At the HSE06 level, Br on O's site in α-MoO3 (Pnma) (on the 4c site with 1 Mo neighbours at a mean 1.67 Å) (remark: a lower state may be missing; this method missed its lab check on levels) shows an emission linewidth at room temperature for hole capture by the 0 charge state of 0.56 eV.
At the PBEsol (partly with r2SCAN force constants) + T-matrix level, an interstitial nickel atom (Ni$_{\mathrm{i}}$) in Ge (neutral charge state) (remark: not checked against measurements; the host's gap nearly or wholly closes in this functional; rough, as an atom is too loosely held to be harmonic; sensitive to a small gap between the defect's levels) shows a lowest resonance frequency in phonon scattering from the phase shifts, including broad resonances of 1.1 THz.
According to optB88-vdW//rev-vdW-DF2, HCOOH* dissociation to COOH* + H* on CH$_{2}$CHCH$_{2}$/Rh(211) with 2.8 CH$_{2}$CHCH$_{2}$ species/nm² (surface cell area 1.07 nm²) (remark: the same calculation in rev-vdW-DF2 missed its lab check on clean surfaces' barriers; the layer rearranges into a higher form than its reference, and a lower one may exist) has an E$_{a}$ from the adsorbed reactant of 0.35 eV, a transition-state energy relative to the separately adsorbed products of 0.92 eV and a transition-state energy relative to that on the clean surface, both referenced to the gas phase of 0.49 eV.
At the r2SCAN+rVV10 level, one H2 molecule in HfAl$_{2}$O$_{5}$ in the amorphous state (site of lowest insertion energy in one supercell, nearest atom of the unperturbed glass 2.3 Å from its center, tightest contact H–O 2.27 Å, thermal motion neglected) (remark: a learned potential made the glass; for the intact gas, which may also react with the glass) shows an ω$_{harm}$ of the guest (highest mode, fixed host) of 4100 cm⁻¹, an ω$_{harm}$ of the guest (2nd highest mode, fixed host) of 970 cm⁻¹, a harmonic vibrational frequency of the guest's 3rd highest mode with the glass atoms frozen of 730 cm⁻¹, a harmonic wavenumber ν̃ of the 4th highest guest mode in a rigid glass matrix of 610 cm⁻¹, a harmonic wavenumber ν̃ of the 5th highest guest mode in a rigid glass matrix of 510 cm⁻¹ and a harmonic wavenumber ν̃ of the 6th highest guest mode in a rigid glass matrix of 420 cm⁻¹.
At the r2SCAN molecular dynamics level, one impact of a neutral 5 eV F atom on bare Si(100), with buckled dimers (p(2×2)) (incident along the normal, aimed at a point 0.1 Å from the highest Si atom, on a line that passes 0.10 Å from Si at the top and 1.82 Å from Si 1.4 Å below the top, slab at 0 K, depths below the host's highest atom, negative above it) (remark: the total energy wasn't well conserved; one trajectory, not a mean) shows a projectile's kinetic energy 1.2 fs into the simulation of 5.95 eV, a projectile's kinetic energy 9.1 fs into the simulation of 6.68 eV, a projectile's kinetic energy 16.4 fs into the simulation of 8.64 eV, a projectile's kinetic energy 22.9 fs into the simulation of 8.21 eV, a projectile's kinetic energy 26.1 fs into the simulation of 1.07 eV and a projectile's kinetic energy 51.6 fs into the simulation of 0.07 eV.
According to HSE06 on r2SCAN+rVV10 geometries, a bilayer of GaSe-type GaInS2 (S-In-Ga-S from the bottom) on SnSe2 in AbC AccA stacking (stacking written from the bottom layer up, anion sites capitalized, lattice mismatch fully accommodated by strain) (remark: not checked against measurements) has a vacuum-aligned VBM (top-side vacuum, at fractional distance 0.22 from Γ to M) of -6.042 eV, a layer-projected weight of the valence band maximum (VBM) on layer 1 from the bottom of 100 %, a layer-projected weight of the valence band maximum (VBM) on layer 2 from the bottom of 0.00 %, an E$_{CBM}$(M) − E$_{vac}$ (top side) of -4.640 eV, a CBM weight on layer 1 from the bottom of 97 % and a CBM weight on layer 2 from the bottom of 3 %.
According to r2SCAN+rVV10, the band of the antisymmetric C-H stretch of CH3 bonded to Ga (4 modes per cell) at the reacting site before the step O-GaMe2* + H2O → O-GaMe(OH)* + CH4 (earlier: GaMe3 binds at O-H and loses Me as CH4) on amorphous InGaZnO4 with 6.9 OH per nm² (1.2 nm² cell) (remark: one small patch, and a learned potential made the glass) has an average bond length for the stretching mode of 1.093 angstrom and a bond-parallel Cartesian force constant k$_{∥}$ between the two bonded atoms of 30.2 eV/Å².
At the HSE06-D3//r2SCAN+rVV10 level, CH4 adsorbed on amorphous Ta2O5 with 4.7 OH per nm² (coverage 0.79 per nm², intact) (remark: not checked against measurements; one small patch, and a learned potential made the glass; the surface is metastable, as it has a lower form) shows an adsorption energy, negative when adsorption is favourable of -0.30 eV.
At the r2SCAN on HSE06 geometries level, Hf on Ga's site next to Li on Ga's site in β-Ga2O3 (C2/m) (charge +1, spin 1, on the Ga site with 4 O at a mean 1.84 Å and the Ga site with 6 O at a mean 2.00 Å, about C1 symmetry, nucleus: O with 3 Ga at 1.86 to 2.00 Å, 4.95 Å from the atom with the most spin) (remark: in a test radical the isotropic part was over 25% off the all-electron value) shows a Fermi contact hyperfine coupling a$_{iso}$ of ¹⁷O of -18.1 MHz and a uniaxial hyperfine constant b of the oxygen-17 nucleus (A∥ = a + 2b) of -13.0 MHz.
According to HSE06, H interstitial near the nitrided SiO$_{2}$/4H-SiC interface on the polar faces (defect 0.3 Å deep in amorphous SiO$_{2}$ from interface no. 2, nitridated SiO$_{2}$ on the C face of (000-1) 4H-SiC, bonding to 1 N at net charge +1 and 1 C at -1) (remark: one site in one model; includes a wider rearrangement of the stack; its rebonding leaves an atom further out short of a bond; this method missed its lab check) has a Hubbard U of the defect level, U_eff, with q = 0 as the middle charge state of -0.19 eV.
According to optB88-vdW//rev-vdW-DF2, MoO$_{2}$Cl$_{2}$* dissociation to MoOCl$_{2}$* + O* on NH/Mo(321) with 12.6 NH species/nm² (surface cell area 1.11 nm²) (remark: the same calculation in rev-vdW-DF2 missed its lab check on clean surfaces' barriers; the barrier may be far too high, as the path may not begin at the reactant's lowest pose; the layer rearranges into a higher form than its reference, and a lower one may exist; the barrier may be far too high, as the top wasn't joined to the reactant; no saddle, as the path falls straight to the products) has an apparent barrier along the proposed path, referenced to the gas-phase reactant of -2.87 eV.
At the PBEsol ΔSCF on r2SCAN+rVV10 geometries level, a W atom (bonded to 6 C) of intact adsorbed W(CO)6 on clean AlN(10-10) (adsorption density 1.08 nm⁻²) (remark: its lab check passed, but had no case like this; its calibration, in a metal, may not carry over; at best metastable, as a reacted form is lower; a bond of the surface opens; less sure for a transition metal in a compound) shows a W 4f7/2 binding energy (referenced to the vacuum level of the adsorbate-free surface, calibrated to one measured line) of 35.54 eV.